Calculated properties

r²SCAN run on ZnO (P63mc) with Ti on 1.39% of the Zn sites (5.9×10²⁰ cm⁻³), periodic array of neutral dopants, at the undoped r2SCAN lattice, no spin-orbit coupling (remark: not checked against measurements) finished: average energy of the next-to-lowest Ti d-derived level within the conduction band, referenced to the valence-band maximum = 3.84 eV, second-lowest Ti d resonant band minimum in the conduction band relative to the VBM = 3.61 eV, upper edge of the second-lowest Ti d resonance in the conduction band relative to the VBM = 4.09 eV, filling of the second-lowest titanium d level in the conduction band = 0.0 %, on-site Ti contribution to the second-lowest Ti d state in the conduction band = 46 %
r²SCAN run on F-43m 3C-SiC with Ti impurities filling 6.25% of the Si sites (N_Ti = 3.0×10²¹ cm⁻³), without spin-orbit coupling, periodic arrangement of neutral dopant atoms, undoped bulk r2SCAN cell dimensions (remark: not checked against measurements) finished: average energy of the next-to-lowest Ti d-derived level within the conduction band, referenced to the valence-band maximum = 4.39 eV, second-lowest Ti d resonant band minimum in the conduction band relative to the VBM = 4.10 eV, upper edge of the second-lowest Ti d resonance in the conduction band relative to the VBM = 4.67 eV, filling of the second-lowest titanium d level in the conduction band = 0.0 %, on-site Ti contribution to the second-lowest Ti d state in the conduction band = 46 %